Calculated properties

Crystal & Space group & Case & Method & Remark & Result \\
\hline
amorphous gallium-zinc oxide (5:1 Ga:Zn) & - & Ga atom (bonded to 4 O; 3.39 Å from the defect) at interstitial H (charge -1; as H on metal; nearest metals Ga at 1.7 Å, Zn at 1.7 Å, Ga at 3.0 Å, Ga at 3.1 Å and Ga at 3.2 Å) & LAK on r2SCAN geometries & such values missed their lab check; a learned potential made the glass; usually not the lowest form at this charge; includes a lasting rearrangement of the glass & C_Q(⁷¹Ga) -21.7 MHz \\
monoclinic ZrO$_2$ & P2$_1$/c, no. 14 & C–Ti defect pair (C$_{O}$–Ti$_{Zr}$), charge +1, spin 1/2, on the O site with 3 Zr at a mean 2.09 Å, about C1 symmetry, nucleus: Ti with 1 C at 1.97 Å and 6 O at 1.98 to 2.28 Å, part of the defect, 1.97 Å from the atom with the most spin & HSE06 & transition-metal guests' couplings missed their lab check; this charge is never the stable one; much of the isotropic part may be the PAW potential's error; the orbital term is left out, and may be large & ⁴⁷Ti principal hyperfine coupling constant (smallest in magnitude) 1.57 MHz; intermediate-magnitude principal value of the ⁴⁷Ti hyperfine tensor -1.96 MHz; ⁴⁷Ti hyperfine matrix eigenvalue with the largest absolute value 7.19 MHz; core contribution to A$_{iso}$(⁴⁷Ti) 3.72 MHz \\
gaseous ScH(OiPr)2 & - & name: hydridodiisopropoxoscandium & binary-encounter-Bethe (BEB) theory on Hartree-Fock orbitals with an ωB97M-V threshold & not checked against measurements & total cross section for ionization by electron impact at 70 eV 22.2 Å²; total cross section for ionization by electron impact at 100 eV 21.9 Å²; total cross section for ionization by electron impact at 200 eV 17.8 Å²; total cross section for ionization by electron impact at 500 eV 10.6 Å²; total cross section for ionization by electron impact at 1000 eV 6.46 Å² \\
initially bare Al(111), then modified (added O: 7.3 per nm²) & - & recoil ejection of Al from the surface, kick along the outward normal to the Al atom, which has 8 Al-Al and 2 Al-O bonds to the surface and lies 0.70 Å below the highest atom, 0.83 nm² cell at 0 K, one trajectory after a recoil of 7.078 eV & r2SCAN molecular dynamics & - & kinetic energy of Al along the surface normal at t = 64.46 fs 1.67 eV; kinetic energy of Al along the surface normal at t = 81.3 fs 0.98 eV; kinetic energy of Al along the surface normal at t = 102.3 fs 0.64 eV; kinetic energy of Al along the surface normal at t = 126.3 fs 0.47 eV \\